Simulation summary

According to DFT (r2SCAN), LaZn3Al (space group #107) (P = 2 GPa) has an a-axis lattice constant of 4.307 angstrom, a length of lattice vector c of 10.36 angstrom, a crystal density of 6.256 g/cc, an avg. NN distance rNN of 2.665 angstrom, a shortest Al–neighbor distance in the first coordination shell of 2.491 angstrom and a d_max from Al to its first coordination shell of 2.549 angstrom.
At the DFT (r2SCAN) level, TaV2 (space group Cmmm) (-0.8% uniaxial strain along [100]) shows an a-axis lattice constant of 4.367 angstrom, a b-axis lattice constant of 13.17 angstrom, a length of lattice vector c of 3.121 angstrom, a crystal density of 10.46 g/cc, an avg. NN distance rNN of 2.629 angstrom and a shortest Ta–neighbor distance in the first coordination shell of 2.686 angstrom.
According to DFT (r2SCAN), MoSi3C4 (space group #25) (ordered, space group Pmm2) has an a-axis lattice constant of 3.052 angstrom, a b-axis lattice constant of 6.365 angstrom, a length of lattice vector c of 4.532 angstrom, a crystal density of 4.305 g/cc and an avg. NN distance rNN of 1.895 angstrom.
According to DFT (r2SCAN), AuCuZn2 (space group #59) has an a-axis lattice constant of 4.408 angstrom, a b-axis lattice constant of 5.582 angstrom, a length of lattice vector c of 4.582 angstrom, a crystal density of 11.53 g/cc, an avg. NN distance rNN of 2.665 angstrom and a shortest Zn–neighbor distance in the first coordination shell of 2.664 angstrom.
According to DFT (r2SCAN), an ultrathin sheet of ScAlCl6 has an a-axis lattice constant of 6.198 angstrom, an avg. NN distance rNN of 2.352 angstrom, an out-of-plane distance between the outermost atoms of 2.724 angstrom, a shortest Al–neighbor distance in the first coordination shell of 2.332 angstrom and a d_max from Al to its first coordination shell of 2.332 angstrom.
According to DFT (r2SCAN), NbMo7 (space group #123) has an a-axis lattice constant of 4.480 angstrom, a length of lattice vector c of 6.354 angstrom, a crystal density of 9.957 g/cc, an avg. NN distance rNN of 2.741 angstrom, a shortest Nb–neighbor distance in the first coordination shell of 2.755 angstrom and a d_max from Nb to its first coordination shell of 2.755 angstrom.
At the DFT-PBEsol level, Co4Al3Ge (space group #123) (P = 10 GPa) shows an a-axis lattice constant of 2.793 angstrom, a length of lattice vector c of 11.14 angstrom, a crystal density of 7.439 g/cc and an avg. NN distance rNN of 2.401 angstrom.
According to DFT-PBEsol, NiPd2Fe (space group P4/mmm) has an a-axis lattice constant of 3.776 angstrom, a length of lattice vector c of 3.630 angstrom, a crystal density of 10.51 g/cc, an avg. NN distance rNN of 2.619 angstrom, a shortest Fe–neighbor distance in the first coordination shell of 2.619 angstrom and a d_max from Fe to its first coordination shell of 2.670 angstrom.
According to r2SCAN+D3(BJ), C2H6N10S2 (space group P-1) has an a-axis lattice constant of 5.434 angstrom, a b-axis lattice constant of 5.789 angstrom, a length of lattice vector c of 7.052 angstrom, a crystal density of 1.863 g/cc, an avg. NN distance rNN of 1.253 angstrom and a shortest N–neighbor distance in the first coordination shell of 1.047 angstrom.
At the DFT (r2SCAN) level, Ba2AuN (space group #166) shows an a-axis lattice constant of 4.065 angstrom, a length of lattice vector c of 23.65 angstrom, a crystal density of 7.150 g/cc, an avg. NN distance rNN of 2.933 angstrom and a closest interatomic contact involving gold of 3.395 angstrom.
According to DFT (r2SCAN), OsRhPtNi (space group Pmmm) (+2.4% biaxial strain in the (010) plane) has an a-axis lattice constant of 3.836 angstrom, a b-axis lattice constant of 3.697 angstrom, a length of lattice vector c of 3.900 angstrom, a crystal density of 16.42 g/cc, an avg. NN distance rNN of 2.664 angstrom and a shortest Ni–neighbor distance in the first coordination shell of 2.664 angstrom.
According to DFT-PBEsol, Co3PtNi2 (space group I41/amd) (+1.2% biaxial strain in the (001) plane) has an a-axis lattice constant of 3.628 angstrom, a length of lattice vector c of 20.72 angstrom, a crystal density of 11.91 g/cc, an avg. NN distance rNN of 2.469 angstrom, a shortest Pt–neighbor distance in the first coordination shell of 2.538 angstrom and a d_max from Pt to its first coordination shell of 2.565 angstrom.
At the DFT (r2SCAN) level, La2Pt3Hg3 (space group #38) shows an a-axis lattice constant of 4.575 angstrom, a b-axis lattice constant of 6.166 angstrom, a length of lattice vector c of 13.10 angstrom, a crystal density of 13.16 g/cc and an avg. NN distance rNN of 2.912 angstrom.
At the DFT (r2SCAN) level, LaPtPb2Si (space group I4mm) (+2.4% uniaxial strain along [110]) shows an a-axis lattice constant of 4.831 angstrom, a length of lattice vector c of 10.69 angstrom, a crystal density of 10.34 g/cc, an avg. NN distance rNN of 2.721 angstrom, a shortest Pb–neighbor distance in the first coordination shell of 2.792 angstrom and a d_max from Pb to its first coordination shell of 2.937 angstrom.
At the DFT-PBEsol level, CsCl-type MnPd (remark: not the ground state) shows an a-axis lattice constant of 3.069 angstrom, a crystal density of 9.269 g/cc, an avg. NN distance rNN of 2.658 angstrom, a shortest Mn–neighbor distance in the first coordination shell of 2.658 angstrom and a d_max from Mn to its first coordination shell of 2.658 angstrom. When MnPd (Pm-3m) is measured, a = 3.16 Å (β, CsCl type, approximate).
At the DFT (r2SCAN) level, Li2HfF6 (space group P-31m) shows an a-axis lattice constant of 4.942 angstrom, a length of lattice vector c of 4.620 angstrom, a crystal density of 5.205 g/cc, an avg. NN distance rNN of 2.006 angstrom, a shortest F–neighbor distance in the first coordination shell of 2.005 angstrom and a d_max from F to its first coordination shell of 2.011 angstrom. In experiments on it, a = 4.969, c = 4.637 Å (Li2ZrF6 type).
At the rVV10 level, W4S7Te (space group #156) shows an a-axis lattice constant of 3.257 angstrom, a length of lattice vector c of 25.43 angstrom, a crystal density of 7.728 g/cc and an avg. NN distance rNN of 2.471 angstrom.
According to HSE06+D3, SnPt2S3Se3 (space group P3m1) (-0.8% biaxial strain in the (0001) plane) has an a-axis lattice constant of 3.615 angstrom, a length of lattice vector c of 16.92 angstrom, a crystal density of 7.303 g/cc, an avg. NN distance rNN of 2.487 angstrom, a shortest Sn–neighbor distance in the first coordination shell of 2.645 angstrom and a d_max from Sn to its first coordination shell of 2.649 angstrom.
At the DFT-PBEsol level, VFe2Pd6 (space group #69) (-2% uniaxial deformation along [001]) (remark: doubtful) shows an a-axis lattice constant of 3.865 angstrom, a b-axis lattice constant of 11.30 angstrom, a length of lattice vector c of 11.26 angstrom, a crystal density of 10.82 g/cc, an avg. NN distance rNN of 2.589 angstrom and a shortest Pd–neighbor distance in the first coordination shell of 2.587 angstrom.
According to DFT (r2SCAN), MoCr3Al2C2 (space group P3m1) has an a-axis lattice constant of 2.874 angstrom, a length of lattice vector c of 12.87 angstrom, a crystal density of 5.952 g/cc, an avg. NN distance rNN of 2.150 angstrom, a shortest Mo–neighbor distance in the first coordination shell of 2.106 angstrom and a d_max from Mo to its first coordination shell of 2.106 angstrom.
According to r2SCAN+rVV10, Pb5GeO8 (space group #2) has an a-axis lattice constant of 5.229 angstrom, a b-axis lattice constant of 5.457 angstrom, a length of lattice vector c of 8.023 angstrom, a crystal density of 9.212 g/cc, an avg. NN distance rNN of 2.043 angstrom and a shortest Pb–neighbor distance in the first coordination shell of 2.123 angstrom.
According to DFT (r2SCAN), B2 NiTi (space group #221) (P = 8 GPa) has an a-axis lattice constant of 2.947 angstrom, a crystal density of 6.911 g/cc, an avg. NN distance rNN of 2.552 angstrom, a shortest Ti–neighbor distance in the first coordination shell of 2.552 angstrom, a d_max from Ti to its first coordination shell of 2.552 angstrom and a ΔV/V0 of -4.140 %. When NiTi (austenite, Pm-3m) at ambient pressure is measured, the density is 6.45 g/cm³ (typical value for wire). When NiTi (A2, Pm-3m) at ambient pressure is measured, a = 3.01 Å (probably ordered as B2 type).
At the HSE06+D3 level, As2S2Se (space group #166) (-0.75% (0001) biaxial strain) shows an a-axis lattice constant of 3.608 angstrom, a length of lattice vector c of 27.90 angstrom, a crystal density of 4.639 g/cc, an avg. NN distance rNN of 2.526 angstrom, a shortest As–neighbor distance in the first coordination shell of 2.470 angstrom and a d_max from As to its first coordination shell of 2.750 angstrom.
At the DFT (r2SCAN) level, YSc2AlN4 (space group C2/m) (+2% biaxial strain in the (010) plane) shows an a-axis lattice constant of 10.79 angstrom, a b-axis lattice constant of 3.159 angstrom, a length of lattice vector c of 5.688 angstrom, a crystal density of 4.547 g/cc, an avg. NN distance rNN of 2.202 angstrom and a shortest Sc–neighbor distance in the first coordination shell of 2.188 angstrom.
According to DFT-PBEsol, Ag4TeSe2 (space group #1) (+1% uniaxial deformation along [100]) has an a-axis lattice constant of 6.003 angstrom, a b-axis lattice constant of 6.601 angstrom, a length of lattice vector c of 8.775 angstrom, a crystal density of 7.650 g/cc, an avg. NN distance rNN of 2.585 angstrom and a shortest Te–neighbor distance in the first coordination shell of 2.672 angstrom.
According to DFT-PBEsol, Cr3Ge (space group Fm-3m) (+1% biaxial strain in the (111) plane) has an a-axis lattice constant of 5.781 angstrom, a crystal density of 7.860 g/cc, an avg. NN distance rNN of 2.472 angstrom, a shortest Ge–neighbor distance in the first coordination shell of 2.483 angstrom, a d_max from Ge to its first coordination shell of 2.510 angstrom and a strain perpendicular to the (111) plane of -0.666 %. In experiments on unstrained Cr3Ge (cubic, Pm-3n), the density is 7.68 g/cm³ (theoretical).
According to DFT (r2SCAN), In4AlN5 (space group #8) has an a-axis lattice constant of 11.43 angstrom, a b-axis lattice constant of 3.431 angstrom, a length of lattice vector c of 8.456 angstrom, a crystal density of 6.399 g/cc, an avg. NN distance rNN of 2.053 angstrom and a β angle of the conventional unit cell of 119.4 °.
According to r2SCAN+rVV10, ZrSnPt2Se8 (space group #1) (-1% (001) biaxial strain) has an a-axis lattice constant of 7.037 angstrom, a b-axis lattice constant of 7.044 angstrom, a length of lattice vector c of 13.27 angstrom, a crystal density of 7.218 g/cc, an avg. NN distance rNN of 2.553 angstrom and a shortest Zr–neighbor distance in the first coordination shell of 2.597 angstrom.
At the hybrid DFT (HSE06) level, KRuO3 (space group #14) (+0.5% (001) biaxial strain) shows an a-axis lattice constant of 7.302 angstrom, a b-axis lattice constant of 5.475 angstrom, a length of lattice vector c of 11.58 angstrom, a crystal density of 3.074 g/cc, an avg. NN distance rNN of 1.956 angstrom and a shortest O–neighbor distance in the first coordination shell of 1.713 angstrom.
At the DFT (r2SCAN) level, ZnGaAlS4 (space group I-4) (+1.2% biaxial strain in the (001) plane) shows an a-axis lattice constant of 5.366 angstrom, a length of lattice vector c of 10.26 angstrom, a crystal density of 3.264 g/cc, an avg. NN distance rNN of 2.281 angstrom, a shortest Zn–neighbor distance in the first coordination shell of 2.351 angstrom and a d_max from Zn to its first coordination shell of 2.351 angstrom.
At the r2SCAN+D3(BJ) level, C18H10Cl2N2O4 (space group #14) (P = 6 GPa) shows an a-axis lattice constant of 11.81 angstrom, a b-axis lattice constant of 3.309 angstrom, a length of lattice vector c of 16.93 angstrom, a crystal density of 2.156 g/cc, an avg. NN distance rNN of 1.198 angstrom and a ΔV/V0 of -16.92 %.
At the DFT (r2SCAN) level, Mo4AuGeC2 (space group #187) shows an a-axis lattice constant of 3.130 angstrom, a length of lattice vector c of 12.85 angstrom, a crystal density of 10.32 g/cc and an avg. NN distance rNN of 2.275 angstrom.